Computed values

Within r2SCAN on HSE06 geometries, the Vac_Ga–B_Ga center in gallium arsenide (GaAs) (charge -2, spin 1/2, about Cs symmetry, nucleus: As with 1 B at 2.16 Å and 3 Ga at 2.49 Å, 3.48 Å from the atom with the most spin) (remark: the isotropic part lacks core polarization; in a test radical the isotropic part was over 25% off the all-electron value) is found to have a ⁷⁵As isotropic hfcc of 68.8 MHz and a ⁷⁵As anisotropic HFCC (A∥ − A_iso)/2 of 14.9 MHz.

Within r2SCAN+rVV10 on rescaled rev-vdW-DF2 geometries, F in a subsurface interstitial site below the Al-terminated (110) face of TiAl in the γ phase (indices of the four-atom cell, the most weakly bound atom of an adsorbed layer of 10.2 F atoms/nm² (7 per cell), with the others left on the surface, most stable site 2.15 to 5 Å deep) (remark: the same calculation in rev-vdW-DF2 missed its lab check on pure metals; the slab may have a lower magnetic state) is found to have an energy relative to the F adatom of 2.60 eV.

Within optB88-vdW//rev-vdW-DF2, the SiHCl3* → SiHCl2* + Cl* step on Si-terminated t-WSi2(112) at a CO precoverage of 9.6 nm⁻² (1.24 nm² surface supercell) (remark: the same calculation in rev-vdW-DF2 missed its lab check on clean surfaces' barriers; the layer has a lower arrangement that the search missed; the surface itself rearranges; counts from the reactant's rearranged layer; the top may be too high, as its layer is in a higher form than the reactant's; the search may have missed a lower arrangement of the layer; may include a further rebuilding of the surface; the layer is metastable; it binds differently on the clean surface) is found to have a ΔE_a,app (covered − clean), with gas-phase reference states of 0.42 eV.

An O atom (bonded to 1 In, 1 Ga and 2 Zn; 3.39 Å from the defect) at interstitial H (charge -1; as H on metal; nearest metals Zn at 1.6 Å, Zn at 1.7 Å, Zn at 2.9 Å, Zn at 3.1 Å and Zn at 3.2 Å) in amorphous phase of In-Ga-Zn-O with 1:3:6 cation stoichiometry was studied in HSE06 on r2SCAN geometries (remark: such values missed their lab check; a learned potential made the glass; usually not the lowest form at this charge; includes a lasting rearrangement of the glass), where its ¹⁷O quadrupole coupling C_Q (eQV_zz/h) equals -1.86 MHz.

Within HSE06 (relaxed in HSE06), H interstitial in amorphous In-Hf-O (In:Hf = 5:1) (remark: a learned potential made the glass; not checked against measurements; the RPA puts such levels lower in energy; some of its traps are shallow in r2SCAN, and may ionise in a larger cell) is found to have a standard deviation over samples of the +1/-1 transition level, between each charge's most stable site of 0.20 eV.

Within DD-PBE0 on HSE06 geometries, the complex formed by vanadium replacing silicon and fluorine replacing carbon in 4H-SiC (4H, q = 0, S = 1, Si(h) and C(k) sites, approx. Cs point group) is found to have a sum of C atomic spin populations of -0.01 electrons, a sum of F atomic spin populations of 0.05 electrons, a sum of Si atomic spin populations of 0.14 electrons and a sum of V atomic spin populations of 1.82 electrons.

Within r2SCAN+rVV10, a short-circuited metal-ferroelectric-metal capacitor with (001)-oriented Pca21 Hf0.5Zr0.5O2 and RuAl(110) electrodes (8 cation planes thick, ordered alloy, CsCl-type RuAl strained to fit the film, abrupt single-domain model, polarization counted from cubic fluorite, with 1/2 O removed and 1/2 N added for each outermost cation at its top interface, polarized toward the top interface, at the interface that the polarization points toward) (remark: not checked against measurements) is found to have a N_contacts/A for Zr(film)–Ru(electrode) of 8.8 per nm², a min. contact length (film Zr to electrode Ru) of 2.66 Å, a mean contact distance d(Zr_film–Ru_electrode) of 3.11 Å, a N_contacts/A for Hf(film)–Ru(electrode) of 7.6 per nm², a min. contact length (film Hf to electrode Ru) of 2.68 Å and a mean contact distance d(Hf_film–Ru_electrode) of 2.94 Å.

Within optB88-vdW//rev-vdW-DF2, the reaction CHNH2* → NH2* + CH* on Al/Ru-terminated RuAl(110) (remark: not checked against measurements) is found to have a reaction energy at infinite separation of the adsorbed species of -0.63 eV.

Within harmonic transition-state theory on RPBE//rev-vdW-DF2, Ru(acac)2(CO)2* → Ru(acac)(CO)2* + acac* on Ru(0001)/H (5.0 H per nm²) (1.59 nm² cell, acac: acetylacetonate) (remark: the search may have missed a lower arrangement of the layer; DFT didn't follow the whole path; may be too fast, as any rise to the separated fragments isn't counted; the reactant is unbound in this method, so this means little) is found to have a log10 of the forward rate coefficient in s⁻¹ at 200 °C of 4.3, a log10 of the forward rate coefficient in s⁻¹ at 300 °C of 5.9 and a log10 of the forward rate coefficient in s⁻¹ at 400 °C of 7.0.

Within r2SCAN, an O atom (bonded to 3 Ga and 1 Zn at 1.87 to 2.12 Å) in amorphous Ga-Zn oxide (Ga:Zn = 5:1) (defect-free, quenched sample 4) (remark: such values missed their lab check; a learned potential made the glass) is found to have a ¹⁷O quadrupole coupling C_Q (eQV_zz/h) of -2.34 MHz and an asymmetry parameter η of the electric field gradient tensor of 0.46.

Within r2SCAN + a Boltzmann size-effect model, Pd2In intermetallic (Pnma, #62) ((001)-oriented single crystal, current direction [010], completely diffuse boundary scattering at the surfaces) (remark: not checked against measurements; its bulk resistivity comes from a calculation that missed its lab check) is found to have a ρ(295 K) of a square wire, w = h = 5 nm of 28.3 micro-ohm cm, a ρ(295 K) of a square wire, w = h = 10 nm of 19.1 micro-ohm cm and a ρ(295 K) of a square wire, w = h = 20 nm of 14.4 micro-ohm cm.

Within HSE06-D3//r2SCAN+rVV10, C2H4 adsorbed on bare Cu2O(111) (coverage 0.81 per nm², intact) is found to have an adsorption energy E_ads (negative = exothermic) of -1.35 eV.

Within LAK on r2SCAN geometries, an O atom (bonded to 3 Ga and 1 Zn; 3.63 Å from the defect) at an O vacancy (charge 0; the missing O was bonded to 2 Ga and 2 Zn; nearest metals Ga at 1.3 Å, Zn at 1.8 Å, Zn at 2.0 Å, Ga at 2.4 Å and Ga at 3.2 Å) in amorphous phase of In-Ga-Zn-O with 1:2:1 cation stoichiometry (remark: such values missed their lab check; a learned potential made the glass; includes a lasting rearrangement of the glass) is found to have a ¹⁷O quadrupole coupling C_Q (eQV_zz/h) of 3.34 MHz.

Within binary-encounter-Bethe (BEB) theory on G0W0 levels//ωB97X-D3(BJ), gaseous V(NEtMe)4 (name: tetrakis(ethylmethylamido)vanadium) (remark: not checked against measurements) is found to have an electron-impact TICS at 8 eV of 0.218 Å², an electron-impact TICS at 10 eV of 1.62 Å², an electron-impact TICS at 12 eV of 3.50 Å², an electron-impact TICS at 15 eV of 8.74 Å², an electron-impact TICS at 20 eV of 20.3 Å² and an electron-impact TICS at 30 eV of 36.7 Å².

the reaction Ni(iPr-amd)2* → Ni(iPr-amd)* + iPr-amd* on Al/Ni-terminated NiAl(110) precovered with 1.8 CH3CH(CH2)CH3 per nm² (1.64 nm² cell, iPr-amd: N,N'-diisopropylacetamidinate) was studied in harmonic transition-state theory on r2SCAN+rVV10//rev-vdW-DF2 (remark: the same calculation in rev-vdW-DF2 missed its lab check on clean surfaces' barriers; the barrier may be far too high, as the path may not begin at the reactant's lowest pose; the surface itself rearranges; the layer rearranges into a higher form than its reference, and a lower one may exist; any barrier to entering the layer is left out; may be too fast, as any rise to the separated fragments isn't counted), where its log10 of the reactive uptake coefficient at 300 °C, excluding site blocking by the layer equals -8.8.

Within TASK, a Si DB (N_3 back-bonds) with added O, Si3N4 on polar Al0.25Ga0.75N, near-interface (a-Si3N4/Al0.25Ga0.75N(000-1) N-face, interface 2, 1.0 Å into the a-Si3N4) (remark: one site in one model; one charge is only metastable; a lower structure may be missing; the passivant also bonds to other atoms; the same calculation in HSE06 missed its lab check) is found to have a (0/-1) charge transition level above the VBM of Al0.25Ga0.75N of 0.58 eV.

Pt on Ga's site in zinc-blende GaP (F-43m) (net spin 0 μB at charge -1 and 1 μB at charge -2) was studied in r2SCAN (remark: the spin is unsure; a lower electronic state was found; the carrier changes its orbital on the way; such barriers missed their lab check, and real ones can be far lower), where its electron capture barrier E_b (classical, CCD, initial charge state q = -1) equals 0.38 eV and its nonradiative electron capture barrier in the Marcus approximation, charge state -1 before capture equals 0.19 eV.

Within HSE06, Ag_In in bixbyite In2O3 (Ia-3, #206) (charge +1, spin 1/2, on the In site with 6 O at a mean 2.18 Å, about Ci symmetry, nucleus: In with 6 O at 2.12 to 2.26 Å, 3.34 Å from the atom with the most spin, mean of 2 alike) (remark: the isotropic part lacks core polarization) is found to have an indium-115 isotropic HFC constant of -14.2 MHz and an anisotropic ¹¹⁵In hyperfine interaction constant b (A∥ = a + 2b) of 0.07 MHz.

The complex formed by vanadium in an interstitial position and substitutional gold in Si (charge -1, spin 3/2, about C3v symmetry, nucleus: Si with 3 Si at 2.34 to 2.35 Å, 1 Au at 2.46 Å and 1 V at 2.72 Å, 2.72 Å from the atom with the most spin, mean of 3 alike) was studied in DD-PBE0 on HSE06 geometries (remark: sensitive to the k-mesh; the isotropic part lacks core polarization), where its Fermi-contact hyperfine coupling a for silicon-29 equals 19.8 MHz and its silicon-29 dipolar hyperfine coupling constant (A∥ − A_iso)/2 equals 1.95 MHz.

Within optB86b-vdW, a bilayer of α-In2Se3-type Ga2Te3, top layer fourfold side down and bottom layer fourfold side up, sliding from AcBbA BcCaB to AcBbA CaAbC stacking (stacking order: bottom → top, anions: uppercase) (remark: not checked against measurements; a layer's own planes slip at some shifts, so it may keep its form only by symmetry) is found to have a cell parameter a (kept at the isolated-layer value) of 4.109 Å.

A Zn atom (bonded to 4 O at 1.94 to 2.01 Å) (the lower in coupling of 2 such) in a-GaZnO (Ga:Zn = 1:1) (defect-free, melt-quenched sample 8) was studied in HSE06 on r2SCAN geometries (remark: such values missed their lab check; a learned potential made the glass), where its ⁶⁷Zn NQCC (C_Q) equals -14.4 MHz.

Within LAK on r2SCAN geometries, an O atom (bonded to 3 Ga; 3.24 Å from the defect) at interstitial H (charge -1; as a hydroxyl; nearest metals Ga at 2.5 Å, Ga at 2.7 Å, Ga at 3.1 Å, Ga at 3.3 Å and Ga at 3.3 Å) in a-GaZnO (Ga:Zn = 2:1) (remark: such values missed their lab check; a learned potential made the glass; metals trap two of the electrons; includes a lasting rearrangement of the glass) is found to have a ¹⁷O quadrupole coupling C_Q (eQV_zz/h) of 5.48 MHz.

Ta in solid solution in hafnium carbide (HfC) (Fm-3m, #225) (chemical potentials bounded by the elemental phases or spontaneous vacancy formation, competing compounds not considered) was studied in RPBE on r2SCAN geometries (remark: not checked against measurements), where its equilibrium activation energy for diffusion by the interstitial mechanism, relative to its most stable site (Hf-rich limit) equals 11.61 eV and its equilibrium activation energy for diffusion by the interstitial mechanism, relative to its most stable site (C-rich limit) equals 12.73 eV.

Within harmonic transition-state theory on RPBE//rev-vdW-DF2, dissociation of adsorbed AlCl3 into AlCl2* and Cl* on Al-terminated Al3Ta(110) bearing 8.6 CH3O per nm² (1.4 nm² surface supercell) (remark: the surface itself rearranges; the layer rearranges into a lower form than its reference; it may split as it lands; the saddle has no imaginary mode on a rigid slab; counts from the reactant's rearranged layer; the top may be too high, as its layer is in a higher form than the reactant's; may be too fast, as any rise to the separated fragments isn't counted; the reactant is unbound in this method, so this means little) is found to have a log10 of the forward rate coefficient in s⁻¹ at 200 °C of -25.5, a log10 of the forward rate coefficient in s⁻¹ at 300 °C of -19.3 and a log10 of the forward rate coefficient in s⁻¹ at 400 °C of -14.9.